With DFT-r2SCAN, we obtain for the S_{O}–Al_{Si} center in α-quartz SiO2 (space group P3221, #154) (in the q = +1 charge state) (remark: such values missed their lab check) an initial-state O 1s core-level binding energy shift relative to the pristine crystal for an atom 3.3 Å from the defect center of 2.76 eV, an initial-state Si 2p core-level binding energy shift relative to the pristine crystal for an atom 3.4 Å from the defect center of 0.23 eV, an initial-state O 1s core-level binding energy shift relative to the pristine crystal for an atom 3.4 Å from the defect center of 1.37 eV, an initial-state O 1s core-level binding energy shift relative to the pristine crystal for an atom 3.5 Å from the defect center of 1.03 eV, an O 1s BE shift vs. the defect-free crystal in the initial-state approximation (single atom 4.1 Å from the defect centre, 3rd highest in value of 3 environments at this distance) of 0.58 eV and an initial-state ΔEB(O 1s) w.r.t. perfect crystal (one atom at r = 4.1 Å from defect center, 2nd highest value of 3 site types at this r) of 1.00 eV.